Calculated properties

| compound | space group | case | functional | remark | work function [eV] |
|---|---|---|---|---|---|
| MnP-type vanadium(II) sulfide | - | (010) face, slab thickness = 7.9 Å | HISS | doubtful: this k-mesh is coarse for a metal | 4.27 |
| YScPd2 | Fm-3m | (110) face, slab thickness = 9.5 Å | DFT (r2SCAN) | - | 3.23 |